Computed values

Formula & System & Functional & Remark & Solute contribution to the specific grain boundary resistance [fΩ m²] & RA product [fΩ m²] & 1 − T̄ (T̄ = mean electron transmission probability) [%] & Landauer conductance per unit area [×10¹⁵ S/m²] \\
\hline
C impurity in the Σ = 7 (0001) twist grain boundary of hcp ruthenium & interstitial, 0.75 solute atoms per nm² & r2SCAN + Landauer transport & this method missed its lab check on pure metals' clean boundaries; the solute changed the boundary's structure; may not be converged & -0.025 & 0.602 & 50.4 & 0.8363 \\
S-doped Σ3 (110) twist grain boundary of bcc Mo & substituting for Mo, 4.75 solute atoms per nm² & r2SCAN + Landauer transport & this method missed its lab check on pure metals' clean boundaries; the solute changed the boundary's structure; may not be converged & 0.24 & 1.00 & 53.7 & 0.5366 \\
Mn at the Σ9 symmetric tilt GB in fcc Cu with boundary plane (221) and tilt axis [1$\bar{1}$0] & substituting for Cu, 1.3 solute atoms per nm² & PBEsol + Landauer transport & the same calculation in r2SCAN missed its lab check on pure metals' clean boundaries; the functionals differ widely on the added resistance; what a magnetic solute adds depends strongly on the functional; may not be converged & 0.034 & 0.280 & 24.2 & 0.8641 \\
Mn at the Σ7 (321)[-111] symmetric tilt grain boundary in fcc Rh & substituting for Rh, 1.23 solute atoms per nm² & LDA + Landauer transport & the same calculation in r2SCAN missed its lab check on pure metals' clean boundaries; what a magnetic solute adds depends strongly on the functional; may not be converged & 0.027 & 0.532 & 55.0 & 1.034 \\
interstitial H at the Σ3 (112)[1$\bar{1}$0] STGB in CsCl-structured RuAl & 4.59 solute atoms per nm² & LAK + Landauer transport & the same calculation in r2SCAN missed its lab check on pure metals' clean boundaries & -0.057 & 0.641 & 46.6 & 0.7277 \\
aluminum incorporated on the nickel sublattice at the Σ5 (210) symmetric tilt grain boundary about [001] in CsCl-type NiAl & 1.36 solute atoms per nm² & r2SCAN + Landauer transport & this method missed its lab check on pure metals' clean boundaries; may not be converged & 0.072 & 0.889 & 47.5 & 0.5341 \\